Simulation summary

crystal, space group, theory, result
Ca8As5H, I-4, HSE, calculated least direct gap 2.26 eV; calculated band gap with spin-orbit coupling 1.90 eV
V3Mn4Al, Pmmm, r²SCAN, net magnetic moment 0.5 μB per atom
YGeS, I4/mmm, r²SCAN, permittivity at 633 nm (ε1) -2.4; permittivity at 633 nm (ε2) 4.5
C14H8ClCuN4, P2/c, r²SCAN+rVV10 shifted to the HSE06 gap, refractive index at long wavelengths 2.06; electronic permittivity 4.26; refractive index at 589 nm 2.31; birefringence at long wavelengths 0.678; birefringence at 589 nm 1.154; onset of direct absorption at 1 per μm 1.82 eV
MgNi9In2, R-3m, r²SCAN, formation energy 0.0 eV per atom
ScHf2ZrAs4, P2/m, r²SCAN, states at the Fermi level 0.42 per eV per atom
K2PuBr4Cl2, C2/m, r²SCAN+rVV10, site moments (Pu) 3.89 μB; site moments (Br) -0.03 μB
Cu3Ga3Te4Se2, Cc, r²SCAN+rVV10, hole mass (at 6° from c) 0.31 m_e; hole mass (along b) 0.57 m_e; hole mass (at 6° from the normal to the bc plane) 1.1 m_e
NaCa2BiCl8, P2/m, r²SCAN+rVV10, nearest neighbours (Ca–Cl) 2.67 Å; nearest neighbours (Bi–Cl) 2.70 Å; nearest neighbours (Na–Cl) 2.72 Å
SrYNi2Ge4, Amm2, r²SCAN, plasma frequency 4.67 eV; rms Fermi velocity 6.44 ×10⁵ m/s; resistivity times mean free path 15.0 ×10⁻¹⁶ Ω m²; lowest plasma frequency 3.37 eV; highest plasma frequency 5.45 eV; resistivity times mean free path along best axis 10.9 ×10⁻¹⁶ Ω m²
C7H10Al3FNO12P3, P-1, HSE, calculated least direct gap 5.19 eV; calculated band gap with spin-orbit coupling 5.19 eV
Y3Re2O10, C2/m, r²SCAN, mean electron effective mass 5.60 electron masses
YPd4CuIn2, R-3m, r²SCAN, absorption of a small sphere in water (400 to 700 nm) 25 μm²/μm³; absorption of a small sphere in water (700 to 1350 nm) 4.9 μm²/μm³
Y6Pt2Sn, Immm, r²SCAN, mean Bader basin volume (Y) 21.4 Å³; mean Bader basin volume (Pt) 34.6 Å³; mean Bader basin volume (Sn) 45.8 Å³
Zn13Al16, I-43m, r²SCAN, bulk modulus 81 GPa
Ca2Pd3GeSi4, P-4m2, r²SCAN, states at the Fermi level per eV per atom of its element (Ca 3d) 0.25; states at the Fermi level per eV per atom of its element (Pd 4d) 0.17; states at the Fermi level per eV per atom of its element (Ge 4s) 0.083; states at the Fermi level per eV per atom of its element (Ge 4p) 0.13; states at the Fermi level per eV per atom of its element (Si 3p) 0.33